HSE06 on r2SCAN geometries gives an O atom (bonded to 1 In and 3 Zn; 4.00 Å from the defect) at an O vacancy holding one H (charge +1; as H on metal; the missing O was bonded to 1 Ga and 2 Zn; nearest metals Ga at 1.7 Å, Zn at 2.2 Å, Zn at 2.3 Å, Ga at 3.2 Å and Ga at 3.4 Å) in InGaZnO$_{4}$ in the amorphous phase (remark: such values missed their lab check; a learned potential made the glass) a quadrupole coupling C_Q of ¹⁷O of -2.62 MHz.